Crystal & Space group & Case & Method & Remark & Result \\
\hline
ordered Ge$_{0.375}$Si$_{0.625}$ & No. 8 & - & GW (G0W0 from PBE) & - & calculated band-gap energy 0.99 eV \\
Ge$_3$N$_2$P$_2$ & No. 6 & under biaxial strain of +2% in the (001) plane & DFT-PBE & - & longest P bond length in the first coordination shell 2.713 Å; (001) out-of-plane strain -2.058 % \\
ordered Hf$_{0.6}$Ti$_{0.4}$N & No. 12 & - & DFT-PBE & - & d$_{min}$(Hf–first shell) 2.205 Å; longest Hf bond length in the first coordination shell 2.266 Å \\
ordered InP$_{0.4}$As$_{0.4}$Sb$_{0.2}$ & No. 119 & - & DFT-PBE & - & calculated band-gap energy 0.00 eV \\
Mo$_3$TaS$_5$Te$_3$ & No. 6 & +1.6% uniaxial strain parallel to [100] & r2SCAN+D3(BJ) & - & lattice parameter along the a axis 5.874 Å; b 3.229 Å; lattice parameter c 13.32 Å; density ρ 6.651 g/cm³; average nearest-neighbor distance 2.497 Å; d$_{min}$(S–first shell) 2.387 Å \\
Cu$_3$KO$_2$ & No. 166 & at 2.5 GPa & GW (G0W0 from PBE) & - & calculated smallest valence-to-conduction band gap at the same k-point 2.924 eV \\
TiMoS2Se2 & P3m1 & +3% biaxial strain in the (0001) plane & GFN1-xTB (tight binding) & doubtful: it relaxed to a cell whose proportions differ from the given one's by over 8% & mean atomic volume 19.6 Å3/atom \\
MoSiC2 & R3m & - & MACE-MPA-0 (machine-learned potential) & - & incompressibility 165 GPa \\